| crystal | system | method | remark | result |
|---|---|---|---|---|
| otherwise hydrogen-covered silicon (001)-(2×1) surface | reaction Ge2H6(g) → Ge2H5* + H* (dissociative adsorption) at the two atoms of one dimer (bare Si and bare Si), 2.36 nm² supercell | HSE06-D3(BJ)//r²SCAN+rVV10 | r2SCAN+rVV10 missed its lab check on barriers | activation barrier (from the adsorbed state) 0.23 eV; transition-state energy (relative to the separated reactants) -0.44 eV; reverse barrier 2.40 eV; overall barrier (largest rise from any state to a later one) 0.23 eV |
| model SiOCH: methylated a-SiO₂, 2.8 Si-CH₃ nm⁻², 1.4 OH nm⁻² | reaction Hthd → thd* + H* (by O-H scission, opening one of the surface's Si-O bonds; Hthd = 2,2,6,6-tetramethyl-3,5-heptanedione (enol)), surface cell area 1.45 nm² | ωB97M-V//r²SCAN+rVV10 | r2SCAN+rVV10 missed its lab check on barriers; one patch of a glass that a learned potential made; the slab may have a lower form | activation barrier (from the adsorbed state) 1.45 eV; transition-state energy (relative to the separated reactants) 0.30 eV |
| amorphous Al₂O₃ with 7.2 OH/nm² | reaction C4H11OSi* + H* → C4H12OSi at a full inhibitor layer of butylsilane (bound by SiH3(nBu) + H* → SiC4H11* + H2; 2.7 per nm²), surface cell area 1.11 nm² | rev-vdW-DF2//r²SCAN+rVV10 | r2SCAN+rVV10 missed its lab check on layers' densities and losses; one patch of a glass that a learned potential made; the reference surface relaxed to a lower form; the slab has a lower form | activation barrier 0.40 eV; reaction energy (to the adsorbed products) 0.30 eV; reaction energy (to the separated products) 1.54 eV; desorption energy of the gaseous product 1.24 eV |
| otherwise hydrogen-covered silicon (001)-(2×1) surface | reaction CH3* + H* → CH4(g) (recombinative desorption) at the two atoms of one dimer (Ge-CH3 and Ge-H), 2.36 nm² supercell | r²SCAN+rVV10 | this method missed its lab check on barriers | activation barrier 2.47 eV; reverse barrier (from the adsorbed products) 1.47 eV |
| amorphous Si₃N₄ surface with 4.3 NH₂ nm⁻² and 4.3 NH nm⁻² | reaction [C2H3O2]* + MoO2(acac)2 → acac* + [C2H3O2]MoO2(acac) (MoO2(acac)2 = bis(acetylacetonato)dioxomolybdenum) at a full inhibitor layer of acetic acid (bound by AcOH + NH2* → C2H3O2* + NH3; 4.3 per nm²), less one molecule per cell,, surface cell area 1.16 nm² | r²SCAN+rVV10 | not checked against measurements; a higher saddle may lie on the way; a structure isn't fully relaxed; crowded by its periodic images; from a constrained structure, not a true saddle; its edge-sharing tetrahedra may be unusually reactive; one patch of a glass that a learned potential made; the slab has a lower form | activation barrier (from the adsorbed state) 3.40 eV |